Computed values

[optB88-vdW//rev-vdW-DF2] CHCHCH(ads) on Cu(111) (remark: the same calculation in rev-vdW-DF2 missed its lab check): formation energy relative to CH4(g) and H2(g) = 4.53 eV
[r2SCAN ΔSCF on r2SCAN+rVV10 geometries] bare Si(100), with buckled dimers (p(2×2)), surface Si atom (bonded to 3 Si, and to S of the adsorbate; 0.4 Å below the adsorbate-free surface's top heavy atom; one of 2 alike) beside intact adsorbed SF4, coverage 0.85 per nm² (remark: its lab check passed, but had no case like this; at best metastable, as a reacted form is lower): Si 2p3/2 XPS binding energy referred to the vacuum level of the surface before adsorption and calibrated to a single measured peak = 104.22 eV, Si 2p3/2 binding energy shift relative to the substrate peak = -0.03 eV, Si 2p3/2 CLS in the initial-state approximation, relative to the substrate peak = 0.07 eV, final-state term of ΔE_B(Si 2p3/2) relative to the substrate peak = -0.10 eV
[r2SCAN+rVV10//rev-vdW-DF2] the reaction CH2CH(O)CHCH* + O* → CH2CH(O)CHC* + OH* on Ir(111) (remark: not checked against measurements): energy of reaction with all species adsorbed separately = -0.15 eV
[HSE06-D3//r2SCAN+rVV10] SiH2(NHtBu)2 adsorbed on β-Si3N4(0001) with 6.0 F and 6.0 NH per nm², adsorbed as the whole molecule, 0.67 per square nanometre (remark: not checked against measurements): adsorption energy, defined as E(adsorbate/surface) − E(surface) − E(free adsorbate) = -0.79 eV